Calculated properties

formula  symmetry  method  result
ZnAu₄Ca₂Si₃  P-4m2, No. 115  r2SCAN  states at Fermi level with spin-orbit coupling 0.37 per eV per atom
Os₂AcK₃O₉  P-3m1, No. 164  r2SCAN  states at Fermi level with spin-orbit coupling 0.29 per eV per atom
VTiNaTe₄  P1, No. 1  r²SCAN+rVV10  states at Fermi level with spin-orbit coupling 0.34 per eV per atom
CaSc2Pt2  I4/mmm  r2SCAN  states at Fermi level with spin-orbit coupling 0.57 per eV per atom; cohesive energy with spin-orbit coupling 5.15 eV/atom